Calculations on the band of the bend of OH bonded to Si (mixed with the motion of the slab's own bonds; Si-O stretch of OH bonded to Si; the lower in wavenumber of 2 such; one mode per cell) at the reacting site after the step Mg-O-H* + HfCl4 → Mg-O-HfCl3* + HCl (earlier: MgCp2 binds at O-H and loses Cp as CpH, then H2O replaces the grafted group's Cp with OH, releasing CpH) on α-cristobalite SiO2(101) with 4.9 single silanols per nm² (1.6 nm² cell) with rev-vdW-DF2 (remark: not checked against measurements; the product may have lower forms; less sure, as it couples to atoms that were held) yield an IR band intensity per simulation cell (electric field along the surface normal) of 4.2 km/mol.
Calculations on the band of the Si-Ge stretch of GeH3 bonded to Si (mixed with the motion of the slab's own bonds; one mode per cell) at the reacting site after the step GeH4(g) → GeH3* + H* (at the two atoms of one dimer (bare Si and bare Si)) on clean (2 × 1) Si(001) surface (A_cell = 2.4 nm²) with DFT (PBEsol) (remark: not checked against measurements; the product may have lower forms) yield an IR band intensity per simulation cell (electric field along the surface normal) of 0.1 km/mol.
Calculations on the band of the umbrella of CH3 bonded to Mo and Si (mixed with the antisymmetric deformation of CH3 bonded to Mo and Si; 3 modes per cell) at the reacting site after the step SiHMe3 → SiMe3* + H* on clean Mo(110) (A_cell = 1.1 nm²) with rev-vdW-DF2 (remark: not checked against measurements; the product may have lower forms) yield an IR band intensity per simulation cell (electric field along the surface normal) of 2.3 km/mol.
With DFT (PBEsol), we obtain for the band of the Ga-O stretch of O bonded to Ga and W (one mode per cell) at the reacting site before the step O-H* + O-WF5* → (O)2WF4* + HF (earlier: WF6 binds at O-H and loses F as HF) on amorphous InGaZnO4 surface carrying 6.9 × 10¹⁴ OH/cm² (A_cell = 1.2 nm²) (remark: not checked against measurements; one small patch, and a learned potential made the glass; less sure, as it couples to atoms that were held) an IR band intensity per simulation cell (electric field along the surface normal) of 7.9 km/mol.
With r2SCAN+rVV10, we obtain for the band of the torsion of CH3 bonded to N (mixed with the skeletal bend at Hf bonded to three N and O; 3 modes per cell) at the reacting site after the step O-H* + Hf(NMe2)4 → O-Hf(NMe2)3* + HNMe2 on β-Si3N4(0001) with 6.0 OH and 6.0 NH per nm² (1.5 nm² cell) (remark: not checked against measurements; the product may have lower forms; less sure, as it couples to atoms that were held) an IR band intensity per simulation cell (electric field along the surface normal) of 27 km/mol.
Calculations on the band of the scissor of NH2 bonded to two Hf (one mode per cell) at the reacting site after the step N-H* + MoO2Cl2 → N-MoO2Cl* + HCl on aminated monoclinic HfO2(001), with 3.8 bridging NH2 and 3.8 bridging OH per nm² (1.1 nm² cell) with r2SCAN+rVV10 (remark: not checked against measurements; the product may have lower forms) yield an IR band intensity per simulation cell (electric field along the surface normal) of 13 km/mol.
With rev-vdW-DF2, we obtain for the band of the bend of CH bonded to two C and Ru (mixed with the C-C stretch of CH bonded to two C and Ru; the 4th highest in wavenumber of 7 such; 6 modes per cell) at the reacting site after the step RuCp2 → Ru(C5H5)* + C5H5* on Ru(0001) covered by a quarter monolayer of hcp-hollow O in a (2×2) structure (A_cell = 1.0 nm²) (remark: not checked against measurements; another conformer than in r2SCAN+rVV10; the product may have lower forms) an IR band intensity per simulation cell (electric field along the surface normal) of 1.9 km/mol.